{"formula": "BaFeO3", "sg": "Pm-3m", "case": "cobalt dopant on an iron site (Co_{Fe}), 25% Co substitution", "xc": "GGA-PBEsol", "density of states N(E) averaged over approximately EF ± 0.4 eV [states/eV per atom]": 0.321, "spin polarisation of the electronic states near the Fermi level [%]": -32.27, "net spin magnetic moment per cell [μB]": 12.74, "largest local spin magnetic moment μ_spin [μB]": 2.628}
{"formula": "Ag3In", "sg": "C2/m", "case": "neutral Ag vacancy (site 3 of 3), 32-atom cell", "xc": "HSE", "density of states N(E) averaged over approximately EF ± 0.4 eV [states/eV per atom]": 0.277}
{"formula": "beta-PtAl", "xc": "r²SCAN", "density of states N(E) averaged over approximately EF ± 0.4 eV [states/eV per atom]": 0.315}
{"formula": "TiFe2Ir", "sg": "F-43m", "case": "neutral titanium vacancy defect (Vac_{Ti}), 32 atoms per supercell", "xc": "r²SCAN", "remark": "doubtful", "density of states N(E) averaged over approximately EF ± 0.4 eV [states/eV per atom]": 0.478, "spin polarisation of the electronic states near the Fermi level [%]": -29.94, "net spin magnetic moment per cell [μB]": 42.22, "largest local spin magnetic moment μ_spin [μB]": 3.087}
{"formula": "Sc2AsTe", "sg": "R-3m", "case": "bromine dopant on a tellurium site (Br_{Te}), 1/7 substitution", "xc": "MS-PBEl", "density of states N(E) averaged over approximately EF ± 0.4 eV [states/eV per atom]": 0.450}
{"formula": "D019 MoCo3", "case": "aluminum dopant on a molybdenum site (Al_{Mo}), 1/6 substitution", "xc": "GGA-PBEsol", "density of states N(E) averaged over approximately EF ± 0.4 eV [states/eV per atom]": 1.007, "net spin magnetic moment per cell [μB]": 0.000, "largest local spin magnetic moment μ_spin [μB]": 0.000}
{"formula": "Y3Au2Al3", "sg": "P-62m", "case": "Pt substituting for Au, 16.7% Pt", "xc": "r2SCAN-L", "density of states N(E) averaged over approximately EF ± 0.4 eV [states/eV per atom]": 0.611}
{"formula": "SrPd3Si", "sg": "C2/m", "case": "platinum dopant on a palladium site (Pt_{Pd}) (12-fold site), 1/18 substitution", "xc": "r²SCAN", "density of states N(E) averaged over approximately EF ± 0.4 eV [states/eV per atom]": 0.375}
{"formula": "Sc3Hf2NbN6", "sg": "C2/m", "xc": "HSE", "density of states N(E) averaged over approximately EF ± 0.4 eV [states/eV per atom]": 0.255}
{"formula": "MgCu6Al", "sg": "P-6m2", "case": "mercury dopant on an aluminum site (Hg_{Al}), 1/6 substitution", "xc": "HSE", "density of states N(E) averaged over approximately EF ± 0.4 eV [states/eV per atom]": 0.237}
{"formula": "YPdAu4", "sg": "R3m", "case": "Li substituting for Au (6-fold site), 1 in 16", "xc": "HSE", "density of states N(E) averaged over approximately EF ± 0.4 eV [states/eV per atom]": 0.344}
{"formula": "Ti5Ge3", "sg": "P6_3/mcm", "case": "silicon dopant on a germanium site (Si_{Ge}), 1/12 substitution", "xc": "DFT-LDA", "density of states N(E) averaged over approximately EF ± 0.4 eV [states/eV per atom]": 0.763}
{"formula": "Sc3RuAg2", "sg": "P4/mmm", "case": "neutral scandium vacancy defect (Vac_{Sc}) (14-fold site), 24 atoms per supercell", "xc": "HSE", "density of states N(E) averaged over approximately EF ± 0.4 eV [states/eV per atom]": 0.466}
{"formula": "AuAg4In7", "sg": "Amm2", "xc": "rev-vdW-DF2", "density of states N(E) averaged over approximately EF ± 0.4 eV [states/eV per atom]": 0.374}
{"formula": "Pd2Cu13", "sg": "P-1", "case": "neutral copper vacancy defect (Vac_{Cu}) (site 2 of 7), 30 atoms per supercell", "xc": "GGA-PBEsol", "density of states N(E) averaged over approximately EF ± 0.4 eV [states/eV per atom]": 0.324}
{"formula": "Nb5Se4", "sg": "I4/m", "case": "Br substituting for Se, 1 in 12", "xc": "HISS", "remark": "doubtful: the cell isn't fully relaxed", "density of states N(E) averaged over approximately EF ± 0.4 eV [states/eV per atom]": 0.384}